According to DFT-PBEsol, perovskite SrTiO3 with 4 Ba for Sr in 8 formula units (one quasi-random cell, (111) film at +2% biaxial strain, space group Cc, pseudocubic axes a ≤ b ≤ c) (remark: not checked against measurements; for one orientation of the dopants; the cell is polar, so this may be a frozen ferroelectric's response; omits the quantum motion that keeps real SrTiO3 non-polar; includes local shifts around the defects) has an ionic polarization P_ion (nominal charges) of 26.9 μC/cm2. According to optB88-vdW//rev-vdW-DF2, adsorbed SiF on the Co/Si-terminated (100) surface of CoSi (supercell area of 1.17 nm²) (remark: not checked against measurements) has an adlayer formation energy per adsorbate at 11.9 nm⁻², from HF(g), SiH4(g) and H2(g) of -1.55 eV, an adlayer formation energy per adsorbate at 12.8 nm⁻², from HF(g), SiH4(g) and H2(g) of -1.45 eV and an adlayer formation energy per adsorbate at 15.4 nm⁻², from HF(g), SiH4(g) and H2(g) of -1.16 eV. At the rev-vdW-DF2 level, an ordered monolayer of the amine C12H27N (R-NH2 → RNH2*, R = dodecyl) on bare anatase TiO2(101) (2.58 molecules per nm², 1 per cell) (remark: this kind of calculation missed its lab check; such changes were mostly too negative) shows a work function shift ΔΦ on coating (vacuum-level step, excluding band bending) of -1.83 eV. At the LAK on r2SCAN geometries level, an In atom (neighbours O at 2.03, 2.13, 2.23 and 2.26 Å; nearest metal Zn at 2.82 Å; 2.15 Å from the defect) with the most spin in its sphere at an O vacancy (charge +1; the missing O was bonded to 1 In, 1 Ga and 1 Zn; nearest metals In at 2.1 Å, Ga at 2.2 Å, Zn at 2.4 Å, Zn at 3.2 Å and Ga at 3.2 Å) in a-In–Ga–Zn–O with cation ratio In:Ga:Zn = 1:3:6 (remark: a learned potential made the glass; it may ionize in a larger cell; this form is never the stable one in HSE06) shows a s contribution to the local spin moment in the PAW sphere of 0.153 electrons, an on-site p spin magnetisation within the PAW radius of 0.092 electrons and an on-site d spin population (PAW sphere) of -0.003 electrons. According to ωB97M(2)//PBE0-D3(BJ), the gas-phase reaction TiCp(OH)3 → TiCp(OH)2 + OH (remark: not checked against measurements) has a BDE_298 of 395.0 kJ mol⁻¹. According to r2SCAN+rVV10, complex of Ta_Mo and a nearby H adatom in unsupported monolayer 2H-MoSe2 (remark: the same atoms are lower as another defect; not checked against measurements) has a formation energy when neutral (from bcc Ta, H2 gas and bcc Mo) of 0.19 eV. According to harmonic transition-state theory on rev-vdW-DF2, the reaction cyclo[C(C)CHCHCHCH]* + O* → cyclo[C(C)CCHCHCH]* + OH* on Ir(111) (remark: this method missed its lab check on barriers) has a log10 of the forward rate constant in site⁻¹ s⁻¹ at 200 °C and unit coverages of -2.6, a log10 of the forward rate constant in site⁻¹ s⁻¹ at 300 °C and unit coverages of 0.3, a log10 of the forward rate constant in site⁻¹ s⁻¹ at 400 °C and unit coverages of 2.4 and a log₁₀(k_−1/s⁻¹), reverse step, per site with θ = 1 for each reacting adsorbate, T = 300 °C of 4.6. According to PBE0-D3(BJ), the gas-phase reaction ZrCl3(acac) → ZrCl2(acac) + Cl (acac: acetylacetonato) has a R(Zr-Cl_LG) in the reactant, LG = leaving group of 2.369 Å, a total bond order to the leaving ligand (Wiberg-Mayer analysis) of 0.94, a compliance-based force constant of the bond that breaks of 206 N/m, a Bader fragment charge of the leaving ligand before dissociation of -0.65 e and an electronic bond dissociation energy without fragment relaxation of 510 kJ mol⁻¹. According to DFT-r2SCAN, a Zn atom (bonded to 4 O; 3.86 Å from the defect) at interstitial H (charge -1; as a hydroxyl; nearest metals Zn at 2.5 Å, In at 2.9 Å, Ga at 3.3 Å, Ga at 3.4 Å and Zn at 3.6 Å) in InGaZnO4 (amorphous, low density, 4.75 g/cm³) (remark: not checked against measurements; a learned potential made the glass; it may ionize in a larger cell; metals trap two of the electrons, and in HSE06 such forms are almost never as stable as charge +1; without the cell's charged background, about 0.2 eV higher per unit of positive charge; with the core hole its sign may differ) has a ΔE_B(Zn 1s, initial state) with respect to the pristine-film Zn average of -0.13 eV and an initial-state Zn 1s core-level binding energy shift relative to the same atom in the defect-free structure of 0.04 eV. According to PBE0-D3(BJ)//ωB97X-D3(BJ), the gas-phase ion-pair formation e⁻ + EtPO3H2 → CH3CHP(O)(OH)2⁺ (rearranged) + H⁻ + e⁻ (parent molecule: ethylphosphonic acid) (remark: not checked against measurements) has a thermochemical threshold E_th(0 K) of 9.92 eV. According to PBEsol on HSE06 geometries, a vacancy of O next to interstitial H in monoclinic HfO2 [P21/c] (charge -2, spin 1/2, on the O site with 4 Hf at a mean 2.20 Å, about C1 symmetry, nucleus: Hf with 7 O at 2.05 to 2.33 Å and 1 H at 2.49 Å, 5.67 Å from the atom with the most spin) has a net spin within the atom's Voronoi cell of 0.003 electrons. According to ωB97M-V//PBE0-D3(BJ), the gas-phase reaction MoPhF5 → MoF5 + Ph (remark: not checked against measurements) has a BDE_298 of 131.2 kJ mol⁻¹, a G(products) − G(reactants) at 298 K and 1 bar of 74 kJ mol⁻¹, a G(products) − G(reactants) at 500 K and 1 bar of 35 kJ mol⁻¹ and a G(products) − G(reactants) at 700 K and 1 bar of -3 kJ mol⁻¹. At the r2SCAN+rVV10 level, the reaction N-H* + Hf(NMe2)4 → N-Hf(NMe2)3* + HNMe2 (Hf(NMe2)4 = tetrakis(dimethylamido)hafnium) at a full inhibitor layer of 2,2,6,6-tetramethyl-3,5-heptanedione (enol) (bound by Hthd + NH2* → C11H19O2* + NH3; 1.7 per nm²), less one molecule per cell, on amorphous Si3N4 with 4.3 NH2 and 4.3 NH per nm² (1.16 nm² cell) (remark: not checked against measurements; its edge-sharing tetrahedra may be unusually reactive; one patch of a glass that a learned potential made; the reference layer relaxed to a lower form; the slab has a lower form) shows an E_TS − E(separated reactants) of -0.02 eV, an E_a from the adsorbed state of 1.03 eV, a TS energy on the inhibited surface relative to that on the uninhibited surface, each at its best site of 0.89 eV, a reaction energy before product desorption, relative to the separated reactants of -0.93 eV and an energy of the separated products relative to the separated reactants of -0.40 eV. At the r2SCAN + harmonic transition-state theory level, F migration by the interstitial mechanism in Ru2Al3 [I4/mmm] (in the fastest direction, within the (001) plane, under 1 bar of F2, as if the solution stayed dilute and no compound formed) (remark: not checked against measurements; the barrier differs much at the rougher settings that chose the path; beyond the dilute limit, so only a formal value) shows a base-10 logarithm of the permeability in atoms per meter per second at 100 °C of 13.5 and a base-10 logarithm of the permeability in atoms per meter per second at 400 °C of 15.5. At the PBEsol ΔSCF on r2SCAN+rVV10 geometries level, a Mo atom (in C5MoO5; bonded to 5 C, and to Si of the surface) of reacted Mo(CO)6 (split into C5MoO5 (on Si) and CO (on Si)) on bare Si(100), with buckled dimers (p(2×2)) (coverage 0.85 per nm²) (remark: its lab check passed, but had no case like this; its calibration, in a metal, may not carry over; other products may be lower; less sure for a transition metal in a compound) shows a Mo 3d5/2 core-electron binding energy (CEBE) from the adsorbate-free substrate's vacuum level on a scale anchored to one measured line of 233.20 eV. According to DFT-HSE06, the Cu_{i} defect in low quartz (silica) (net magnetization 1 μB (q = 0), 0 μB (q = -1), metastable geometry for q = -1) (remark: one charge is never the lowest (negative U)) has an E(0/-1) - E_VBM of 5.80 eV and an E_CBM - E(0/-1) of 2.02 eV. At the harmonic transition-state theory on rev-vdW-DF2 level, the reaction Ru(CH2CHCHCH2)(PhEt)* → Ru(CH2CHCHCH2)* + PhEt* on Ru(0001) precovered with 10.1 H per nm² (1.59 nm² cell, PhEt: ethylbenzene) (remark: this method missed its lab check on clean surfaces' barriers; the barrier may be far too high, as the path may not begin at the reactant's lowest pose; the search may have missed a lower arrangement of the layer; may be too fast, as any rise to the separated fragments isn't counted) shows a base-10 logarithm of the forward reaction rate constant in s⁻¹ at 200 °C of 8.2, a base-10 logarithm of the forward reaction rate constant in s⁻¹ at 300 °C of 9.1, a base-10 logarithm of the forward reaction rate constant in s⁻¹ at 400 °C of 9.7 and a log10(reaction probability per collision from the gas) at 300 °C, site blocking by the layer ignored of 0.0. At the DFT-r2SCAN level, amorphous Ta36Si14N50 with one Ta atom replaced by Si (averaged over the different sites) (remark: not checked against measurements; a learned potential made the glass; only 1 site gave a value; sites were chosen for an easy hop of the host's atom) shows a defect-pair binding energy with a neighbouring V_Ta (positive: attractive, negative: repulsive) of 0.00 eV, a vacancy-mediated migration barrier into an adjacent Ta vacancy of 0.90 eV and a ΔQ relative to Ta self-diffusion (ΔE_m − E_b, vacancy mechanism, E_b > 0 for attraction) of -0.10 eV. According to CCSD(T)//PBE0-D3(BJ), the gas-phase reaction N(CH3)3 → CH3N(CH2)CH3 + H (remark: not checked against measurements) has an enthalpy change for the reaction at 298 K of 387.1 kJ mol⁻¹. At the ωB97M-V//r2SCAN+rVV10 level, a full inhibitor layer of ethanol (bound by EtOH + OH* → C2H5O* + H2O) on hydroxylated monoclinic ZrO2(-111) with 4.5 bridging OH nm⁻² (surface cell area 1.33 nm², 4.5 molecules nm⁻²) (remark: r2SCAN+rVV10 missed its lab check on layers' densities and losses) shows an average reaction energy per molecule of -0.22 eV and a reaction energy for re-adsorption of the most weakly bound molecule of -0.23 eV. At the DFT-HSE06 level, the V_{Al}-H_{i} associate in α-aluminum oxide (energetically preferred configuration in each charge state) (remark: the supercell may bias an open shell's anisotropy; not checked against measurements) shows a CTL (-1/-2) referenced to the valence band edge, cell volume changed hydrostatically by -1.5% of 1.774 eV, a CTL (-1/-2) referenced to the valence band edge, cell volume changed hydrostatically by +1.5% of 1.743 eV, a defect level E(-1/-2) − E_v, (001) biaxial strain of -2% of 1.748 eV, a defect level E(-1/-2) − E_v, (001) biaxial strain of +2% of 1.568 eV, a (-1/-2) charge transition level above the VBM at -1% strain under uniaxial stress along [100], most favorable defect orientation of 1.742 eV and a (-1/-2) charge transition level above the VBM at +1% strain under uniaxial stress along [100], most favorable defect orientation of 1.714 eV. At the a mean-field microkinetic model on optB88-vdW//rev-vdW-DF2 (worse than guessing on published processes) level, thermal RhSi ALD (first pulse: RhF6, second pulse: SiH3CH3, substrate: Si-terminated RhSi(011), prototype: MnP, axes: b < a < c) (doses: 10 Pa for 2 s then 100 Pa for 10 s, with 5 s purges) (remark: this model missed its lab check; some by-products' volatility is assumed; saturation is unsure, as dense layers rebuild the surface; a dose's limit may be the assumed depth at some temperatures) shows a lower bound of the atomic layer deposition temperature window, scanned over 50–400 °C of 250 °C and an upper temperature limit of the ALD window (scanned from 50 to 400 °C) of 375 °C. According to PBE0-D3(BJ)//ωB97X-D3(BJ), the gas-phase ion-pair formation e⁻ + SiMe3(NMe2) → SiMe2(NMe2)⁺ + CH3⁻ + e⁻ (remark: not checked against measurements) has a thermochemical threshold E_th(0 K) of 9.26 eV. According to DFT-r2SCAN, C54 TiSi2 with Cl substituted on Si sites at the (131) twin boundary (A = 0.73 nm² per solute, unit cell set with c > b > a) (remark: not checked against measurements) has a solute segregation energy to the energetically preferred site from a substitutional site in bulk TiSi2 (negative if bound) of -0.36 eV. At the DFT-r2SCAN level, N-decorated O vacancy near the interface of amorphous Al2O3 on amorphous InGaZn4O7 (within non-crystalline Al2O3, 0.1 Å from interface no. 1) (remark: one site in one model; a metastable level in HSE06; the glass itself may hold the carrier; the same calculation in HSE06 missed its lab check) shows a +1/0 CTL referenced to the VBM of amorphous InGaZn4O7 of 0.75 eV and a 0/-1 CTL referenced to the VBM of amorphous InGaZn4O7 of 0.60 eV. At the r2SCAN+rVV10 level, HI adsorbed on bare Mo(110) (coverage 0.89 per nm², intact) (remark: at best metastable, as a reacted form is lower in r2SCAN+rVV10) shows a closest bonding distance of adsorbate I to surface Mo of 2.80 Å and a largest-magnitude change in I-H bond length on adsorption (signed) of 0.093 Å. At the B3LYP-D4/C-PCM level, the third transition state in the aqueous cleavage of the Si-O bond of Si(OH)2F-OSiH3 (a cluster model of SiO2) by water (helped by H2SO4) (3 further explicit waters, etchant at 1 mol/L, its parts already together, associative path; at this point: H transfer) shows a Si–O distance to the leaving group of 1.841 Å and an abs(ν_imag) of 565 cm-1. At the DFT-PBEsol level, interstitial O in zinc-blende GaP [F-43m] (charge -2) shows an on-site IFC of O (isotropic) of 9.9 eV/Å². According to RPBE on rescaled rev-vdW-DF2 geometries, atomic N on the Si-terminated hexagonal MoSi2(10-11) surface (1.4 nitrogen atoms per square nanometre, energetically most favourable site) (remark: the same calculation in rev-vdW-DF2 missed its lab check on pure metals) has an adsorption energy of N relative to gas-phase NH3 − 3/2 H2 (negative = exothermic) of 0.72 eV. According to r2SCAN-D4//ωB97X-D3(BJ), the gas-phase reaction e + Sn(SiH3)2 → SiH3⁺ + Sn(SiH3) + 2e (remark: not checked against measurements) has a thermochemical threshold E_th(0 K) of 10.41 eV. According to r2SCAN+rVV10//rev-vdW-DF2, the reaction ZrCpCl* → ZrCl* + (Cp)* on Si-terminated ZrSi2(021) (axes c < a < b) (remark: the same calculation in rev-vdW-DF2 missed its lab check; DFT didn't follow the whole path) has a barrier height from the adsorbed reactant to the transition state of 1.87 eV. At the a collision-limit estimate on r2SCAN-D4//PBE0-D3(BJ) level, the gas-phase reaction [ZnH(OtBu)]2 → 2 ZnH(OtBu) (remark: not checked against measurements) shows a common logarithm of an upper bound on the high-pressure-limit rate constant in s⁻¹ at 200 °C of 0.7, a common logarithm of an upper bound on the high-pressure-limit rate constant in s⁻¹ at 300 °C of 3.9 and a common logarithm of an upper bound on the high-pressure-limit rate constant in s⁻¹ at 400 °C of 6.2.